Computed values

HfZrO4 [Pc], Ti on Hf's site, net spin 0 μB at charge 0 and 1 μB at charge -1 | HSE06 (remark: such values missed their lab check) | E(q = 0, R$_{eq}$ of q = -1) − E(q = 0, R$_{eq}$ of q = 0) 1.07 eV | Huang–Rhys S of the final charge state 0 after a vertical transition at the geometry of charge state -1 21 | ħΩ (charge 0, 0/-1 configuration coordinate) 45 meV | E(q = -1, R$_{eq}$ of q = 0) − E(q = -1, R$_{eq}$ of q = -1) 1.12 eV | Huang–Rhys S of the final charge state -1 after a vertical transition at the geometry of charge state 0 23 | ħΩ (charge -1, 0/-1 configuration coordinate) 42 meV
theta-aluminium oxide, O vacancy, on the O site with 3 Al neighbours at a mean 1.79 Å, net spin 1 μB at charge +1 and 0 μB at charge 0, in a metastable form at charge +1 | HSE06 (remark: one charge is never the lowest (negative U); such values missed their lab check) | E(q = +1, R$_{eq}$ of q = 0) − E(q = +1, R$_{eq}$ of q = +1) 1.52 eV | Huang–Rhys S of the final charge state +1 after a vertical transition at the geometry of charge state 0 29 | ħΩ (charge +1, +1/0 configuration coordinate) 45 meV | E(q = 0, R$_{eq}$ of q = +1) − E(q = 0, R$_{eq}$ of q = 0) 1.60 eV | Huang–Rhys S of the final charge state 0 after a vertical transition at the geometry of charge state +1 27 | ħΩ (charge 0, +1/0 configuration coordinate) 51 meV
4H-SiC [P63mc], Si on C's site next to interstitial F, on the hexagonal site of C, net spin 1 μB at charge 0 and 0 μB at charge -1 | DD-r²SCAN (remark: one charge is never the lowest (negative U); such values missed their lab check) | E(q = 0, R$_{eq}$ of q = -1) − E(q = 0, R$_{eq}$ of q = 0) 0.57 eV | Huang–Rhys S of the final charge state 0 after a vertical transition at the geometry of charge state -1 12 | ħΩ (charge 0, 0/-1 configuration coordinate) 44 meV | E(q = -1, R$_{eq}$ of q = 0) − E(q = -1, R$_{eq}$ of q = -1) 0.74 eV | Huang–Rhys S of the final charge state -1 after a vertical transition at the geometry of charge state 0 13 | ħΩ (charge -1, 0/-1 configuration coordinate) 52 meV
wurtzite GaN [P63mc], F on N's site next to S on N's site, net spin 1 μB at charge +2 and 0 μB at charge +1 | DD-r²SCAN (remark: one charge is never the lowest (negative U); the pair isn't bound at some charges; such values missed their lab check) | E(q = +2, R$_{eq}$ of q = +1) − E(q = +2, R$_{eq}$ of q = +2) 1.05 eV | Huang–Rhys S of the final charge state +2 after a vertical transition at the geometry of charge state +1 44 | ħΩ (charge +2, +2/+1 configuration coordinate) 22 meV | E(q = +1, R$_{eq}$ of q = +2) − E(q = +1, R$_{eq}$ of q = +1) 1.14 eV | Huang–Rhys S of the final charge state +1 after a vertical transition at the geometry of charge state +2 35 | ħΩ (charge +1, +2/+1 configuration coordinate) 30 meV
monoclinic zirconium oxide [P2$_{1}$/c, monoclinic], Se at the O position, on the O site with 4 Zr neighbours at a mean 2.21 Å, net spin 1 μB at charge +5 and 0 μB at charge +4 | DD-r²SCAN (remark: it has rearranged away from the named sites; one charge is never the lowest (negative U); an unsure charge correction; such values missed their lab check) | E(q = +5, R$_{eq}$ of q = +4) − E(q = +5, R$_{eq}$ of q = +5) 0.84 eV | Huang–Rhys S of the final charge state +5 after a vertical transition at the geometry of charge state +4 21 | ħΩ (charge +5, +5/+4 configuration coordinate) 32 meV | E(q = +4, R$_{eq}$ of q = +5) − E(q = +4, R$_{eq}$ of q = +4) 0.96 eV | Huang–Rhys S of the final charge state +4 after a vertical transition at the geometry of charge state +5 23 | ħΩ (charge +4, +5/+4 configuration coordinate) 34 meV
cubic boron nitride [F$\bar{4}$3m, cubic], vanadium at the B position, net spin 2 μB at charge 0 and 3 μB at charge -1 | r2SCAN (remark: such values missed their lab check) | E(q = 0, R$_{eq}$ of q = -1) − E(q = 0, R$_{eq}$ of q = 0) 0.44 eV | Huang–Rhys S of the final charge state 0 after a vertical transition at the geometry of charge state -1 5.2 | ħΩ (charge 0, 0/-1 configuration coordinate) 67 meV | E(q = -1, R$_{eq}$ of q = 0) − E(q = -1, R$_{eq}$ of q = -1) 0.39 eV | Huang–Rhys S of the final charge state -1 after a vertical transition at the geometry of charge state 0 4.7 | ħΩ (charge -1, 0/-1 configuration coordinate) 64 meV
wurtzite AlN [P63mc], Ge on Al's site next to a vacancy of N, net spin 1 μB at charge +1 and 0 μB at charge 0 | r2SCAN (remark: such values missed their lab check) | E(q = +1, R$_{eq}$ of q = 0) − E(q = +1, R$_{eq}$ of q = +1) 0.78 eV | Huang–Rhys S of the final charge state +1 after a vertical transition at the geometry of charge state 0 16 | ħΩ (charge +1, +1/0 configuration coordinate) 41 meV | E(q = 0, R$_{eq}$ of q = +1) − E(q = 0, R$_{eq}$ of q = 0) 0.81 eV | Huang–Rhys S of the final charge state 0 after a vertical transition at the geometry of charge state +1 15 | ħΩ (charge 0, +1/0 configuration coordinate) 44 meV
diamond (carbon), H at an interstitial site complexed with a substitutional Mg impurity, net spin 2 μB at charge +1 and 1 μB at charge 0 | HSE06 (remark: such values missed their lab check) | E(q = +1, R$_{eq}$ of q = 0) − E(q = +1, R$_{eq}$ of q = +1) 0.18 eV | Huang–Rhys S of the final charge state +1 after a vertical transition at the geometry of charge state 0 3.1 | ħΩ (charge +1, +1/0 configuration coordinate) 59 meV | E(q = 0, R$_{eq}$ of q = +1) − E(q = 0, R$_{eq}$ of q = 0) 0.18 eV | Huang–Rhys S of the final charge state 0 after a vertical transition at the geometry of charge state +1 2.9 | ħΩ (charge 0, +1/0 configuration coordinate) 61 meV
rutile (titania), Al at the Ti position, net spin 1 μB at charge 0 and 0 μB at charge -1 | HSE06 (remark: depends on the cell's size; from an extrapolated curve; such values missed their lab check) | E(q = 0, R$_{eq}$ of q = -1) − E(q = 0, R$_{eq}$ of q = 0) 1.24 eV | Huang–Rhys S of the final charge state 0 after a vertical transition at the geometry of charge state -1 40
orthorhombic hafnium dioxide [Pca2$_{1}$, orthorhombic], La at the Hf position, net spin 2 μB at charge +1 and 1 μB at charge 0, in a metastable form at charge 0 | HSE06 (remark: the same atoms are lower as another defect; from an extrapolated curve; such values missed their lab check) | E(q = +1, R$_{eq}$ of q = 0) − E(q = +1, R$_{eq}$ of q = +1) 1.05 eV | Huang–Rhys S of the final charge state +1 after a vertical transition at the geometry of charge state 0 30